At the rev-vdW-DF2 level, MnBaAs in P4/nmm shows an enthalpy of formation of -0.55 eV atom⁻¹.

According to rMS-RPBEl, Ag<sub>5</sub>Pt<sub>3</sub> in P4/mmm has an enthalpy of formation of 0.02 eV atom⁻¹.

At the BEEF-vdW level, Ti<sub>3</sub>Si in Cmcm (remark: doubtful: it includes the strain energy of another functional's geometry) shows an enthalpy of formation of -0.47 eV atom⁻¹.

According to DFT (r2SCAN), PtMnPb2O6 in R-3 has an enthalpy of formation of -1.23 eV atom⁻¹.

At the SevenNet-l3i5 (machine-learned potential) level, AlYO<sub>2</sub>S in P4mm shows an enthalpy of formation of -2.76 eV atom⁻¹.

According to DFT (PBEsol), Al<sub>6</sub>ScBSb<sub>8</sub> in P3m1 has an enthalpy of formation of 0.01 eV atom⁻¹.

At the RPA@PBEsol level, MnFe<sub>2</sub> in P-3m1 (remark: doubtful: it includes the strain energy of another functional's geometry) shows an enthalpy of formation of 0.13 eV atom⁻¹.

According to PBEsol+D3, Na2AlBO4 in I-4 has an enthalpy of formation of -2.65 eV atom⁻¹.

At the SCAN+rVV10 level, Co2AgCu2 in I4mm (remark: doubtful: it includes the strain energy of another functional's geometry) shows an enthalpy of formation of 0.15 eV atom⁻¹.

According to DFT (r2SCAN), Sn<sub>3</sub>SeTe<sub>2</sub> in P-3m1 (17% unlike-species pairs, P-3m1 ordering) has an enthalpy of formation of -0.30 eV atom⁻¹.

According to PET-MAD-S 1.6 (machine-learned potential), TiLi in P4/nmm has an enthalpy of formation of 0.15 eV atom⁻¹.

According to rSCAN, CsIF<sub>6</sub> in R-3 has an enthalpy of formation of -2.01 eV atom⁻¹.

According to DFT-LDA, AlAgSeSO<sub>8</sub> in C2/m (100% unlike-species pairs, C2/m ordering) (remark: doubtful: it includes the strain energy of another functional's geometry) has an enthalpy of formation of -1.42 eV atom⁻¹.

According to DFT (PBEsol), Ge<sub>2</sub>SnSiO<sub>8</sub> in Pmmm has an enthalpy of formation of -1.92 eV atom⁻¹.

At the DFT (PBEsol) level, In<sub>2</sub>Al<sub>3</sub>N<sub>5</sub> in Immm shows an enthalpy of formation of -0.54 eV atom⁻¹.